Formula, System, Method, Remark, Domain wall energy [mJ/m²], "Coherent domain-wall motion barrier per step, with O kept in its cation tetrahedron [mJ/m²]"
180° domain wall of (100) orientation in ZrO2 in its polar orthorhombic Pca2_1 structure, "tetragonal pattern, in-register polar layers, +2% biaxial strain perpendicular to the polar axis", LDA on r2SCAN+rVV10 geometries, not checked against measurements, 192.2, 99.6